At the optB88-vdW level, a B atom occupying a C lattice site in eitelite MgNa$_{2}$C$_{2}$O$_{6}$ (1 of 8 replaced) (remark: doubtful: it includes the strain energy of another functional's geometry) shows a substitution energy E$_{sub}$ of -1.12 eV.

At the BEEF-vdW level, an In atom occupying a Tl lattice site (site 1 of 2) in ordered Cs$_{0.5}$Rb$_{0.5}$TlI$_{2}$ (space group P2/m) (1 of 8 replaced) (remark: doubtful: it includes the strain energy of another functional's geometry) shows a substitution energy E$_{sub}$ of 0.38 eV.